Calculated properties

When cubic BN (F-43m) with Cd on 1.56% of the B sites (1.3×10²¹ cm⁻³) (periodic array of neutral dopants, at the undoped r2SCAN lattice, no spin-orbit coupling) is calculated with TASK on r2SCAN geometries (remark: not checked against measurements; the valence band edge is ill-defined), the theoretical mean energy of the lowest minority-spin impurity band in the gap (above the valence band edge) is 0.28 eV, the theoretical bottom of the lowest minority-spin impurity band in the gap (above the valence band edge) is 0.07 eV, the theoretical top of the lowest minority-spin impurity band in the gap (above the valence band edge) is 0.84 eV, the filling of the lowest minority-spin impurity band in the gap is 98 %, the share on Cd of the lowest minority-spin impurity band in the gap is 24 % and the share on Cd's neighbors of the lowest minority-spin impurity band in the gap is 46 %.